Simulation summary

## monoclinic HfO2(-111) hydroxylated to 2.3 bridged and 2.3 terminal OH groups/nm², surface O atom (bonded to H and Hf, and to Ga of the adsorbate; accepting an H bond from O; 0.1 Å above the adsorbate-free surface's top heavy atom) beside intact adsorbed GaEt3, coverage 0.76 per nm²
HSE06 ΔSCF on r2SCAN+rVV10 geometries results
remark: its lab check passed, but had no case like this
O 1s core-level binding energy (CLBE, from the surface's pre-adsorption vacuum level, aligned to one measured peak): 536.44 eV
O 1s core-level shift with respect to the substrate line: 1.25 eV